DFT results

[r2SCAN meta-GGA] Ba2Pb2ZrO6 in R-3: shear modulus = 13 GPa, Young's modulus = 34 GPa
[G0W0@r2SCAN] trigonal LiTi3S4 in P-3m1, trigonal, start: r²SCAN: lifetime of electrons at 2 eV by G0W0 = 2.0 fs, inelastic mean free path of electrons at 2 eV by G0W0 = 0.3 nm, lifetime of holes at 2 eV by G0W0 = 5.8 fs, inelastic mean free path of holes at 2 eV by G0W0 = 2.1 nm, inelastic mean free path of electrons at 5 eV by G0W0 = 0.7 nm
[r2SCAN meta-GGA] CaAl2O4-II: free path beyond which half of the heat is carried at 300 K by the Boltzmann equation in r2SCAN = 16.5 nm, share of the heat-carrying phonons' scattering that is by four-phonon collisions at 300 K by the Boltzmann equation in r2SCAN = 10.1 %, lattice thermal conductivity in its best direction at 300 K by the Boltzmann equation in r2SCAN = 2.95 W/(m K)
[r2SCAN meta-GGA] tetragonal Zr10Rh9CuSn2Bi8 in P-4, tetragonal: volume = 21.7 Å³/atom